Calculated properties

1. CsCaH3 [Pm-3m]: PET-OMAD-S (machine-learned potential) (remark: without LO-TO splitting) highest phonon wavenumber at q = 0 (without LO–TO splitting) 1055 1/cm
2. TiTaN2 [P-6m2]: DFT (PBEsol) single-crystal elastic constant C13 162.1 GPa, single-crystal elastic constant C33 657.4 GPa, single-crystal elastic constant C44 130.9 GPa, polarization-averaged intraband plasma energy 4.490 eV, intraband plasma energy for polarisation parallel to the basal plane 3.515 eV, c-axis unscreened plasma energy 5.981 eV